formula & system & method & remark & result \\
\hline
gas-phase formation of WOF$_3$I and HF from WOF$_4$ and HI by protonolysis & - & PW6B95-D3(BJ)//ωB97X-D3(BJ) & the same calculation in ωB97M-V missed its lab check on activation energies & activation enthalpy at 298 K (from separated reactants, singlet path) 57.6 kJ/mol \\
slab model of the antipolar orthorhombic Pbca HfO$_2$ (210) surface (free-standing, 3 cation layers) & bare slab, Miller indices for a 10.0 × 5.2 × 5.0 Å cell & r²SCAN+rVV10 & the same calculation in HSE06 missed its lab check; it may have no barrier to the lower form; only metastable; the k-mesh can miss a band edge & ionisation energy (from the bulk band edge, face with the higher vacuum level) 6.16 eV; ionisation energy (from the bulk band edge, face with the lower vacuum level) 6.13 eV \\
hydrogen-covered GaN(000$\bar{1}$) & reaction GaCH3(g) → GaCH3* (adsorption of a growth species), 0.75 ML H coverage, 1.05 nm² surface cell & rev-vdW-DF2//r²SCAN+rVV10 & not checked against measurements & adsorption energy (negative if bound) -1.12 eV \\
reaction Ni(acac)2* → Ni(CH3C(O)CC(CH3)O)(acac)* + H* on Al/Ni-terminated NiAl(110) precovered with 1.2 acac per nm² & 1.64 nm² cell, acac: acetylacetonate & r²SCAN+rVV10//rev-vdW-DF2 & the same calculation in rev-vdW-DF2 missed its lab check on clean surfaces' barriers & activation barrier from the adsorbed reactant 2.00 eV; energy of the transition state less that on the clean surface, both relative to the gas -0.18 eV \\